Calculated properties

MnP-type platinum silicide / AM05 / density of states within about 0.2 eV of the Fermi energy: 0.232 states/eV per atom
2H-niobium disulfide, free-standing 2D crystal, 2-layer-thick film / rev-vdW-DF2 / density of states within about 0.2 eV of the Fermi energy: 0.859 states/eV per atom
rhombohedral NbTiC2(11-20) slab (R-3m), 7.7 Å thick / rSCAN / density of states within about 0.2 eV of the Fermi energy: 0.326 states/eV per atom
tetragonal AlRu2Ta (P4/mmm) / r²SCAN / density of states within about 0.2 eV of the Fermi energy: 0.208 states/eV per atom / average electron speed at the Fermi level: 5.037 10⁵ m/s
L12 Cu3Pd(111) slab (Pm-3m), 6.4 Å thick / PBE (remark: doubtful) / density of states within about 0.2 eV of the Fermi energy: 0.361 states/eV per atom
NiSi (Pmmn), (100) surface, 17.7 Å film / optB86b-vdW / density of states within about 0.2 eV of the Fermi energy: 0.309 states/eV per atom
V2CB, film with its surfaces parallel to the (110) planes, ~8 Å thick ({100} of the parent cubic lattice), outermost V replaced by Cr / LDA / density of states within about 0.2 eV of the Fermi energy: 0.705 states/eV per atom / largest on-site spin moment: 0.004 Bohr magnetons
orthorhombic Sn8AuPd(010) slab (C222), 17.3 Å thick / vdW-DF-cx (remark: doubtful) / density of states within about 0.2 eV of the Fermi energy: 0.446 states/eV per atom